Simulation summary

CH on Si-terminated tetragonal WSi2(112) with 12.1 preadsorbed O atoms per nm² (1.24 nm² cell) was studied in rev-vdW-DF2 (remark: the surface itself rearranges; the layer rearranges into a higher form than its reference, and a lower one may exist; may include a further rebuilding of the surface), where its net charge of the adsorbed species by Bader analysis equals -1.07 e, its ΔΦ (after minus before adsorption) equals 0.18 eV and its harmonic ν_max of the adsorbate equals 2909 cm^-1.
Within hybrid DFT (HSE06), a K dopant on a Ga site in beta-Ga2O3 (charge +2, spin 2, on the Ga site with 4 O at a mean 1.84 Å, about C1 symmetry, nucleus: O with 2 Ga at 1.85 to 1.87 Å and 1 K at 2.29 Å, 3.77 Å from the atom with the most spin) (remark: a lower, rearranged state exists; the ground state is unsure; the sign means little, as η is near 1) is found to have an electric quadrupole interaction constant eQV_zz/h of O-17 of 10.2 MHz and an EFG asymmetry (Vxx − Vyy)/Vzz of 0.91.
Within ωB97X-D3(BJ), gaseous Mo(vtms)(CO)5⁻ (doublet, in loosely held pieces, anion of: pentacarbonyl(vinyltrimethylsilane)molybdenum) is found to have a distance between the closest pair of molybdenum and carbon atoms of 1.938 Å.
Within DFT (r2SCAN), an In atom (bonded to 6 O; 3.29 Å from the defect) at an O vacancy with one H 2.4 Å away (charge -1; as H on metal; the missing O was bonded to 3 In and 1 Ga; the metals nearest to the vacant site are Ga at 1.4 Å, In at 1.9 Å, In at 2.1 Å, In at 2.5 Å and Ga at 3.4 Å) in amorphous InGaZnO4 (remark: such values missed their lab check, which had only other elements; a learned potential made the glass; it may ionize in a larger cell; metals trap two of the electrons, and in HSE06 such forms are almost never as stable as charge +1) is found to have a ¹¹⁵In nuclear quadrupole coupling constant (C_Q) of 235 MHz and an electric-field-gradient (EFG) asymmetry η of 0.87.